{"compound": "vitreous Na2Si2O5", "system": "one Ar atom, most favorable site in one cell, center to nearest glass atom 2.26 Å before insertion, shortest contact after insertion 2.73 Å for Ar–Na", "method": "PBE0-D3(BJ) on r2SCAN+rVV10 geometries", "remark": "not checked against measurements; a learned potential made the glass; bonds of the glass change", "solution energy (from the free gas, negative if bound) [eV]": 0.09}
{"compound": "a regular Si-Si bond with added H and F near the interface of SiO2 on Si(001) (model 3)", "system": "1.6 Å into the Si from interface 1", "method": "HSE06 hybrid DFT", "remark": "one site in one model; the defect moves or rebonds away from this site; its depth differs with its charge; not checked against measurements", "binding energy (positive if bound) relative to a free H atom and a free F atom (charge +1 before and after) [eV]": 7.36}
{"compound": "α-cristobalite SiO2(101) surface with 4.9 single silanols/nm²", "system": "etch step (*O)3Si(NH2) + HCl(g) → (*O)3SiCl + NH3(g) (HCl replacing NH2), cell area 1.63 nm²", "method": "HSE06-D3(BJ)//r2SCAN+rVV10", "remark": "r2SCAN+rVV10 missed its lab check on barriers; a higher saddle may lie on the way; the saddle covers only a later part of the step", "activation barrier (from the adsorbed state) [eV]": 0.79}
{"compound": "gas-phase ion-pair formation e⁻ + Ni(CO)2(NCMe) → Ni(CO)2⁻ + MeCN⁺ + e⁻", "system": "NCMe: acetonitrile", "method": "B2GP-PLYP-D3(BJ)//ωB97X-D3(BJ)", "remark": "not checked against measurements; the double hybrid and the other functionals disagree; spin-contaminated", "thermochemical threshold energy at 0 K [eV]": 14.50}
{"compound": "surface formed by adsorbing HCl on bare Cu2O(111) at an areal density of 14.5 nm⁻²", "system": "removal of one surface atom as H2O(g), 1.24 nm² supercell", "method": "r2SCAN+rVV10", "remark": "not checked against measurements; a rebuilt layer, which a real surface needn't reach; an upper bound", "removal energy (at the easiest site found, with any ligands taken from the surface) [eV]": 0.83}
{"compound": "otherwise H-terminated Ge(001)-2×1", "system": "band of the rock of BH2 bonded to two Ge (mixed with the twist of BH2 bonded to two Ge; one mode per cell) at the reacting site after the step B2H6(g) → BH3* + BH3(g) (at the two atoms of one dimer (bare Ge and bare Ge)), 2.6 nm² surface cell", "method": "r2SCAN+rVV10", "remark": "the product may have lower forms", "share of the named motion in the band [%]": 64}
{"compound": "non-crystalline Ga-Zn oxide of metal composition Ga:Zn = 1:1", "system": "O atom (bonded to 3 Ga at 1.84 to 1.89 Å), quenched, defect-free, sample ID 6", "method": "r2SCAN with semicore states", "remark": "such values missed their lab check; a learned potential made the glass", "quadrupole coupling C_Q of ¹⁷O [MHz]": 5.92}
{"compound": "monolayer of MoS2", "system": "one impact of a neutral 5 eV O atom, incident along the normal, aimed at a point 0.1 Å from the highest Mo atom, on a line that passes 1.77 Å from S at the top and 1.80 Å from S at the top, slab at 0 K, at the moment of the greatest force on the projectile", "method": "r2SCAN+rVV10 on r2SCAN geometries", "remark": "not checked against measurements; one trajectory, not a mean", "potential energy (relative to the slab at rest and the projectile far away) [eV]": 1.76}
{"compound": "InGaZnO4 in the R3m structure with 11.1% La occupancy of the Zn positions (dopant density 1.4×10²¹ cm⁻³)", "system": "layered Ga/Zn ordering, periodically repeated neutral impurities, r2SCAN lattice of the pure host crystal, spin-orbit coupling not included", "method": "TASK on r2SCAN geometries", "remark": "not checked against measurements", "Fermi level above the conduction band edge (undoped host with as many electrons in rigid bands) [eV]": 1.249, "density of states at the Fermi level (undoped host with as many electrons in rigid bands) [per eV per cm³]": 2.1e+21}
{"compound": "N migration along the fcc Ag Σ11 (113)[1-10] symmetric tilt GB", "method": "r2SCAN meta-GGA", "remark": "this method missed its lab check", "activation energy including any defect formation (along [1-10]) [eV]": 0.71, "activation energy including any defect formation (along [33-2]) [eV]": 0.87, "activation energy in the easiest direction minus the bulk's [eV]": 0.07, "activation energy in the easiest direction minus the bulk's, plus the segregation energy [eV]": -0.29}
{"compound": "sinoite (disilicon dinitride oxide)", "system": "boron substituting for silicon paired with aluminum substituting for silicon (B_Si–Al_Si), charge 0, spin 1, about C1 symmetry, nucleus: Si with 1 O at 1.60 Å and 3 N at 1.70 to 1.81 Å, 4.29 Å from the atom with the most spin", "method": "HSE06 hybrid DFT", "remark": "the isotropic part lacks core polarization", "isotropic ²⁹Si hyperfine coupling a [MHz]": 13.7, "axial ²⁹Si hyperfine coupling b (A∥ = a + 2b) [MHz]": 0.25}
{"compound": "Hf(HCl)(NH2)Cp2Cl adsorbed on Hf/N-terminated HfN(100)", "method": "rev-vdW-DF2", "remark": "this method missed its lab check; an adsorbate's ring lies on the surface, and has nearly left its metal; some starts fell apart, so it may be short-lived", "formation energy (against Hf(s), CH4(g), HCl(g), NH3(g) and H2(g)) [eV]": 4.66}
{"compound": "HfB2 (hafnium diboride)", "space_group": "P6/mmm", "system": "cleavage on the (10-10) plane, structure type: AlB2", "method": "r2SCAN meta-GGA", "remark": "this method missed its lab check; r2SCAN probably overstates the clean faces' magnetism; leaves out plastic flow and lattice trapping", "Griffith mode-I fracture toughness (lowest over the crack front's directions) [MPa m^0.5]": 2.12, "Griffith mode-I fracture toughness (highest over the crack front's directions) [MPa m^0.5]": 2.16}
{"compound": "a Si dangling bond (backed by one Ge, one O and one Si) with Sb in place of the Si near the interface of SiO2 on Si0.5Ge0.5(001) strained to Si", "system": "0.7 Å into the Si0.5Ge0.5 from interface 2", "method": "HSE06 hybrid DFT", "remark": "one site in one model", "net spin moment (charge state -1) [μB]": 1, "length of the Sb atom's shortest bond, to Si (charge state -1) [Å]": 2.535, "intrinsic atomic orbital (IAO) charge of the Sb atom (charge state -1) [e]": 0.19, "largest Hirshfeld spin of one atom, on Sb (charge state -1) [μB]": 0.52}
{"compound": "4H-silicon carbide", "system": "nitrogen substituting for carbon paired with a carbon-on-silicon antisite (N_C–C_Si), 4H host, complex of charge -1 spanning the Si site (4 C atoms 1.88–1.89 Å away) and the C site (4 Si atoms 1.88–1.90 Å away)", "method": "r2SCAN meta-GGA", "remark": "such values missed their lab check; the frozen core may make Si's shifts 10 to 20% too large", "initial-state Si 2p binding-energy shift from the perfect crystal (mean over 3 atoms 2.5 Å from the defect's centre) [eV]": -0.10, "initial-state Si 2p binding-energy shift from the perfect crystal (mean over 3 atoms 3.6 Å from the defect's centre) [eV]": -0.58}
{"compound": "ordered Hf0.5Zr0.5O2", "space_group": "Pc", "system": "magnesium substituting for hafnium paired with carbon substituting for oxygen (Mg_Hf–C_O), polar orthorhombic phase, Hf and Zr in alternate (001) planes, charge +1, spin 1/2, on the O site with 2 Hf and 1 Zr at a mean 2.11 Å, about C1 symmetry, nucleus: Zr with 7 O at 2.10 to 2.30 Å, 2.98 Å from the atom with the most spin", "method": "DD-PBE0 on HSE06 geometries", "remark": "this charge is never the stable one", "quadrupole coupling eQVzz/h of ⁹¹Zr [MHz]": 24.9, "net spin on the atom (in its Voronoi cell) [electrons]": 0.013}